First-principles data

Y2Pt3Si (R-3m)
functional: DFT (r2SCAN)
c-axis resistivity–mean free path product: 9.228 10⁻¹⁶ Ω m²

CaPt3P (No. 99)
functional: DFT (r2SCAN)
c-axis resistivity–mean free path product: 8.785 10⁻¹⁶ Ω m²

SrZn2Ag3 (No. 191)
functional: DFT-PBEsol
c-axis resistivity–mean free path product: 8.722 10⁻¹⁶ Ω m²

BaZnSnSi2 (I-4m2)
functional: DFT (r2SCAN)
c-axis resistivity–mean free path product: 111.9 10⁻¹⁶ Ω m²

SrNiSn3 (No. 107)
functional: DFT (r2SCAN)
c-axis resistivity–mean free path product: 23.28 10⁻¹⁶ Ω m²

ScPdSn (P63mc)
functional: DFT-PBEsol
c-axis resistivity–mean free path product: 6.983 10⁻¹⁶ Ω m²
Poisson's ratio (Hill): 0.339
isotropic aggregate V_P: 4.297 km s⁻¹
v_t (polycrystal): 2.120 km s⁻¹
elastic-constant Debye temperature T_D: 264.8 K

Mo3Rh2Pt (No. 123)
functional: DFT-PBEsol
c-axis resistivity–mean free path product: 14.03 10⁻¹⁶ Ω m²
Poisson's ratio (Hill): 0.268
isotropic aggregate V_P: 6.282 km s⁻¹
v_t (polycrystal): 3.537 km s⁻¹
elastic-constant Debye temperature T_D: 480.9 K

LaRu2GeP (I4mm)
functional: DFT (r2SCAN)
c-axis resistivity–mean free path product: 10.46 10⁻¹⁶ Ω m²

IrCuPt4 (I422)
functional: DFT-PBEsol
c-axis resistivity–mean free path product: 7.449 10⁻¹⁶ Ω m²

Cu3In2 (No. 164), with the lattice vectors of Ag3In2
functional: DFT (r2SCAN)
c-axis resistivity–mean free path product: 16.54 10⁻¹⁶ Ω m²

W5Mo (P4/mmm), on the lattice of Nb5Mo
functional: DFT-PBEsol
c-axis resistivity–mean free path product: 9.075 10⁻¹⁶ Ω m²

Ni4BP (No. 123)
functional: DFT (r2SCAN)
c-axis resistivity–mean free path product: 6.213 10⁻¹⁶ Ω m²